compound, space group, system, method, remark, result
the reaction IrCp(CO)2* + O* → IrCp(CO)* + CO2* on Ir(100), -, -, rev-vdW-DF2, "the saddle is only one stage's, and another may be higher; DFT didn't follow the whole path", "breaking Ir-C bond distance at the TS 3.10 Å; C-O bond length in the transition state (forming bond) 1.35 Å; magnitude of the imaginary vibrational wavenumber at the saddle point, slab kept rigid 226 cm^-1; net QTAIM charge on the adsorbate in the transition state -0.66 e; ZPE(TS) − ZPE(reactant state) -0.09 eV"
O vacancy with 2 added H atoms near the amorphous Hf₀.₅Zr₀.₅O₂/amorphous SiO₂ interface, -, "in the amorphous Hf₀.₅Zr₀.₅O₂, 1.2 Å away from interface 1", TASK, one site in one model; a metastable level in HSE06; the passivant doesn't stay bonded at the defect; a nearby site is lower; a lower state of another sort isn't counted; its depth differs with its charge; the same calculation in HSE06 missed its lab check, (+4/+3) charge transition level above the VBM of amorphous Hf₀.₅Zr₀.₅O₂ 3.88 eV
InGaZnO₄ (space group R3m) doped with 1.4×10²¹ cm⁻³ Te on 11.1% of the In sites, -, "Ga/Zn layer-ordered crystal, periodic neutral dopants on C_s sites, pristine r2SCAN cell, no SOC", LAK on r2SCAN geometries, "not checked against measurements; another form is close in energy, and other methods may prefer it; one dopant per cell can't show mixed charge states", no. of mobile electrons per dopant atom 1
cubic RhAl, Pm3̄m, Sc_Rh center, RPBE on r2SCAN geometries, not checked against measurements; may not be converged with the cell's size, solution energy of Sc relative to bulk Sc and bulk Rh 2.34 eV
one Al adatom on Al(111) with substitutional Ag at x = 0.25 in the first atomic layer, -, -, r2SCAN+rVV10, the added element's arrangement is assumed, "nearest-neighbour distance to Al at the preferred adsorption site 2.66 Å; height above the topmost atom of the clean surface at the most stable adsorption site 2.01 Å; adatom local spin magnetic moment, magnitude, by Hirshfeld analysis at the energetically most favorable site 0.00 μ_B"
clean β-Si₃N₄(0001) surface, -, "C atom (bonded to 4 F) of intact adsorbed CF4, surface coverage 0.67 nm⁻²", HSE06 ΔSCF on r2SCAN+rVV10 geometries, "its lab check passed, but had no case like this; the surface is metastable, as it has a lower form; at best metastable, as a reacted form is lower; less sure, as electrons probably drifted into a level that the hole pulls down; functionals disagree widely", "C 1s core ionization energy (relative to the vacuum level of the surface with no adsorbate, calibrated using one experimental peak) 301.78 eV"
Mo(PF₃)₆(ads) on Si-terminated t-MoSi₂(112) (H precoverage = 2.4 nm⁻²), -, periodic surface cell of 1.65 square nanometres, RPBE//rev-vdW-DF2, the same calculation in rev-vdW-DF2 missed its lab check on clean surfaces, adsorption energy (negative values indicate binding) 0.39 eV; coverage-induced change in adsorption energy from the clean surface (positive if weaker) 0.05 eV
initially clean monoclinic ZrO₂(1̄11) with 10.5 HBr per nm² adsorbed, -, "reaction HBr(g) → HBr(surface, split or whole), in-plane supercell area: 1.33 nm2", (RPA+rSE)@PBEsol//r2SCAN+rVV10, "not checked against measurements; a rebuilt layer, which a real surface needn't reach; rSE may overbind here", "integral reaction energy at this coverage, averaged from zero coverage -0.89 eV"
non-crystalline In-Zn oxide of metal composition In:Zn = 5:1, -, "O atom (bonded to 2 In and 1 Zn; 2.90 Å from the defect) at interstitial H (charge -1; as a hydroxyl; nearest metals Zn at 2.5 Å, Zn at 2.6 Å, In at 2.7 Å, In at 2.7 Å and In at 2.8 Å)", r2SCAN, "not checked against measurements; a learned potential made the glass; it may ionize in a larger cell; metals trap two of the electrons, and in HSE06 such forms are almost never as stable as charge +1; without the cell's charged background, about 0.2 eV higher per unit of positive charge; with the core hole its sign may differ", initial-state O 1s core-level shift (CLS) from the mean O binding energy in the defect-free film -0.58 eV; initial-state O 1s core-level binding energy shift relative to the same atom in the defect-free structure 0.08 eV
cubic Ag, Fm3̄m, Cu_Ag center, PBEsol on r2SCAN geometries, not checked against measurements, "dissolution energy of Cu, referenced to bulk Cu 0.36 eV"
AlN, -, "Nᵢ-Zr_Al pair, charge 0, atom: Zr with 6 N at 2.05 to 2.83 Å, part of the defect", r2SCAN, -, ground-state Bader charge of Zr 2.25 e
CF₃C(O)₂CHC(CF₃)O(a) → CHC(CF₃)O(a) + CF₃C(O)O(a) on the rhodium (100) surface, -, -, RPBE//rev-vdW-DF2, -, activation energy (E_a) relative to the adsorbed reactant state 0.53 eV
non-crystalline In-Ga oxide of metal composition In:Ga = 1:1, -, "O atom (bonded to 2 In and 2 Ga; 3.99 Å from the defect) at an O vacancy (charge +2; the missing O was bonded to 4 In; nearest metals In at 2.1 Å, In at 2.2 Å, In at 2.2 Å, In at 2.2 Å and Ga at 3.4 Å)", r2SCAN, "not checked against measurements; a learned potential made the glass; without the cell's charged background, about 0.2 eV higher per unit of positive charge; with the core hole its sign may differ", initial-state O 1s core-level shift (CLS) from the mean O binding energy in the defect-free film 0.28 eV; initial-state O 1s core-level binding energy shift relative to the same atom in the defect-free structure -0.19 eV
clean (110) surface of molybdenum, -, "Br atom (in BrSi; bonded to Si) of reacted SiBr4 (split into BrSi (on Mo) and 3 × Br (on Mo)), surface coverage 0.89 nm⁻²", r2SCAN ΔSCF on r2SCAN+rVV10 geometries, not checked against measurements; other products may be lower, "Br 3d5/2 BE shift, initial-state part (adsorbate-free surface WF added, reference: Br bonded to Si in gas-phase SiBr₄) -0.62 eV"
aqueous-phase Si–Si bond scission by water (aided by NH₃) in the SiH₂F-SiH₃ cluster model of Si, -, "with 3 extra explicit water molecules and 1 M etchant, via an associative route", ωB97M-V/SMD//B3LYP-D4, this method missed its lab check, "electronic energy change on forming the reactant complex from the isolated reactants -32.5 kJ/mol; TS1 electronic energy relative to infinitely separated reactants (Si-O bond forming, 2 H transfers) -13.6 kJ/mol; electronic energy of INT1 (adduct) relative to the isolated reactants -52.4 kJ/mol; ΔE_el(TS2, Si–Si cleavage) vs. separated reactants -19.9 kJ/mol; electronic energy of the second intermediate (bond cleaved, new group on the central atom) relative to the separated reactants -26.8 kJ/mol; electronic energy of the third saddle point (H transfer) relative to the separated-reactant limit -22.8 kJ/mol"
non-crystalline Ga-Zn oxide of metal composition Ga:Zn = 1:5, -, "Zn atom (bonded to 4 O; 3.43 Å from the defect) at an O vacancy holding one H (charge +1; as H on metal; the missing O was bonded to 4 Zn; nearest metals Zn at 1.8 Å, Zn at 1.9 Å, Zn at 2.6 Å, Zn at 2.7 Å and Zn at 3.1 Å)", LAK on r2SCAN geometries, such values missed their lab check; a learned potential made the glass, ⁶⁷Zn quadrupole coupling constant (C_Q) -12.9 MHz
bare α-Al2O3(0001), -, "N atom (in C6H16NSi; bonded to 2 C and Si, and to Al of the surface) of the adsorbed product of the step SiH3* → SiH2* + H* (earlier: SiH3(NiPr2) dissociates at its bond to NiPr2), coverage 0.73 per nm²", HSE06 ΔSCF on r2SCAN+rVV10 geometries, "its lab check passed, but had no case like this; the product may have lower forms", "N 1s core ionization energy (relative to the vacuum level of the surface with no adsorbate, calibrated using one experimental peak) 403.09 eV"
cleavage of one H atom from adsorbed SiHBr₂ to form SiBr₂* and H* on the Sc/Si termination of ScSi(010) (axes chosen so that c < a < b), -, -, harmonic transition-state theory on r2SCAN+rVV10//rev-vdW-DF2, "the same calculation in rev-vdW-DF2 missed its lab check on barriers; an adsorbate has partly split; only an estimate, as no saddle converged", log₁₀ of the forward rate constant k_f (s⁻¹) at 200 °C 11.3; log₁₀ of the forward rate constant k_f (s⁻¹) at 300 °C 11.7; log₁₀ of the forward rate constant k_f (s⁻¹) at 400 °C 12.0
dimer-reconstructed Si(100)-(2×1) surface with each dimer atom capped by one Br, -, "etch step (*Si)2(*SiBr)SiBr + Cl(g) → (*Si)2SiBrCl + *SiBr• (Cl• breaking the Si-Si dimer bond), in-plane supercell area: 1.18 nm2", r2SCAN+rVV10, -, ΔE_ZPE for the barrier measured from the adsorbed state -0.01 eV
monoclinic HfO2, P21/c, "Lu on Hf's site next to Zr on Hf's site, charge 0, spin 1/2, about C1 symmetry, nucleus: Hf with 7 O at 2.04 to 2.20 Å, 2.11 Å from the atom with the most spin", PBEsol on HSE06 geometries, -, Voronoi atomic spin population ρ -0.011 electrons
wurtzite GaN, P63mc, "Ca on Ga's site next to Ca on Ga's site, charge -1, spin 1/2, about Cs symmetry, nucleus: N with 2 Ga at 1.91 Å and 2 Ca at 2.24 to 2.29 Å, with the most spin", HSE06, -, a_iso(¹⁴N) 22.4 MHz; ¹⁴N dipolar HFCC A_dip (A∥ = A_iso + 2A_dip) 37.4 MHz; C_Q(¹⁴N) 5.27 MHz; asymmetry of the EFG tensor 0.64; Voronoi atomic spin population ρ 0.821 electrons; atomic s spin population ρ_s (PAW sphere) 0.018 electrons
2×1-reconstructed clean Ge(001), -, "reaction SiH2Br2(g) → SiH2Br* + Br* (dissociative adsorption; the two halves go to facing atoms of two dimer rows) at whichever two nearby dimer atoms give the lowest path (bare Ge and bare Ge), 2.56 nm² simulation cell", r2SCAN+rVV10, not checked against measurements, "adsorption energy before reaction (negative if bound) -0.55 eV; energy change on going from the separated reactants to the product -1.54 eV; energy of the product at the best site found, relative to the separated reactants -1.65 eV"
P6_3mc InN with a substitutional Si_In concentration of 8.9×10²⁰ cm⁻³ (2.78% of In sites), -, "periodic dopants in the neutral charge state, lattice vectors of the r2SCAN-relaxed undoped host, spin-orbit effects omitted", HSE06 on r2SCAN geometries, this method missed its lab check, calculated Δ(E_C − E_V) on doping for the host-like band edges -0.079 eV
a-In–Ga–Zn–O with cation ratio In:Ga:Zn = 1:1:4, -, "Zn atom (neighbours O at 1.90 and 1.92 Å; H at 1.60 Å; nearest metal Zn at 2.98 Å; 1.6 Å from the defect) at an O vacancy with one H 3.0 Å away (charge -1; as H on metal; the missing O was bonded to 1 In and 2 Zn; the metals nearest to the vacant site are In at 1.5 Å, Zn at 1.7 Å, Zn at 2.6 Å, Ga at 3.1 Å and Zn at 3.1 Å)", r2SCAN, "such values missed their lab check; a learned potential made the glass; metals trap two of the electrons, and in HSE06 such forms are almost never as stable as charge +1", ⁶⁷Zn quadrupole coupling constant (C_Q) 50.2 MHz; asymmetry η_Q of the quadrupole coupling tensor 0.21
tetragonal SiO₂, P4₁2₁2, "low-cristobalite structure, pulled along [110], all other stress components zero", r2SCAN, -, separation of the silicon–oxygen neighbours most extended by the load at 0% applied tensile strain 1.614 Å; separation of the silicon–oxygen neighbours most extended by the load at 1% applied tensile strain 1.614 Å; separation of the silicon–oxygen neighbours most extended by the load at 2.5% applied tensile strain 1.613 Å; separation of the silicon–oxygen neighbours most extended by the load at 5% applied tensile strain 1.613 Å
the reaction Si3H8* → SiH3SiH2SiH2* + H* on Si-terminated tetragonal WSi2(112) precovered with 14.5 Si per nm², -, 1.24 nm² cell, harmonic transition-state theory on r2SCAN+rVV10//rev-vdW-DF2, "the same calculation in rev-vdW-DF2 missed its lab check on clean surfaces' barriers; the surface itself rearranges; the layer rearranges into a lower form than its reference; an adsorbed state may be short-lived; the barrier may be far too high, as the path may not begin at the reactant's lowest pose; the search may have missed a lower arrangement of the layer", log₁₀ of the forward rate constant k_f (s⁻¹) at 200 °C 5.0; log₁₀ of the forward rate constant k_f (s⁻¹) at 300 °C 6.2; log₁₀ of the forward rate constant k_f (s⁻¹) at 400 °C 7.0
non-crystalline Ga-Zn oxide of metal composition Ga:Zn = 2:1, -, "O atom (bonded to 3 Ga; 3.46 Å from the defect) at an O vacancy holding two H (charge +2; as one H on metal and a hydroxyl; the missing O was bonded to 2 Ga and 2 Zn; nearest metals Ga at 1.7 Å, Ga at 2.3 Å, Zn at 2.4 Å, Zn at 2.5 Å and Ga at 3.5 Å)", HSE06 on r2SCAN geometries, such values missed their lab check; a learned potential made the glass, ¹⁷O C_Q 6.59 MHz
Mo–O bond cleavage in MoO₂(OH)-OMoO₂OH (a cluster model of MoO₃) by F⁻ in aqueous solution, -, "without additional explicit water molecules, etchant 1 mol L⁻¹, route in which the metal binds the incoming group first", ωB97M-V/C-PCM//B3LYP-D4, "this method missed its lab check; the vibrations don't confirm a saddle; includes the metal's uptake of water; the metal may hold too few waters; with so few waters the separated reactants lie too high, so the etchant seems too reactive; forms with a further bridge, which can be much lower, were left out", "G_rel(TS2) at 25 °C (Mo–O bond rupture, isolated reactants = 0) -96.2 kJ/mol"
polar orthorhombic Hf₀.₅Zr₀.₅O₂ (space group Pca2_1) with 12.5% of the cations replaced by Al and 6.25% by W, -, "stress-free, single Hf₁₃Zr₁₃Al₄W₂O₆₄ special quasirandom structure, collective polarization reversal through the Pbcm intermediate with oxygen crossing the cation planes", r2SCAN+rVV10, -, mean anion–cation relative displacement 0.833 Å; average dynamical charge per anion along the switching path -2.04 e
orthorhombic MoN, Pnma, "vacancy-assisted Be migration, on the Mo site, paired with a V_Mo, axes b < c < a", r2SCAN, "not checked against measurements; the perfect host can distort, which makes this less sure; a structure wasn't relaxed in its final electronic state", impurity–vacancy binding energy (positive if attractive) 1.17 eV
H-terminated Si₀.₅Ge₀.₅(100)-(2×1) (one H per dimer atom), -, "band of the wag of CH2 bonded to C and N (3 modes per cell) at the reacting site after the step Si-H* + Hf(NEtMe)4 → Si-Hf(NEtMe)3* + HNEtMe, slab model with a cell area of 1.2 nm²", rev-vdW-DF2, not checked against measurements; one random arrangement of the alloy; the product may have lower forms, per-cell infrared absorption intensity for light polarized normal to the surface 6.6 km/mol
"H-containing amorphous SiOCN (11 at.% H, simulated as Si₄₀O₄₀N₁₈C₁₀H₁₄)", -, "reaction Si-C + H2S → Si-SH + H-C of one molecule with one Si-C bond, bond length 2.03 Å, one bond selected for a low transition-state energy, attacked Si (CN: 1 O, 1 N, 2 C), leaving C (CN: 4 Si) at 99°, 115° and 116° to the Si–C bond", rev-vdW-DF2 on r2SCAN+rVV10 geometries, "barely checked against measurements; the glass is a bond-switching model; probably about 0.2 eV too low, to judge by coupled cluster on molecules; the highest of 2 saddles", energy of the transition state with respect to the separated reactants (free molecule and glass) 1.37 eV; activation energy relative to the molecule's lowest-energy state next to the bond 1.92 eV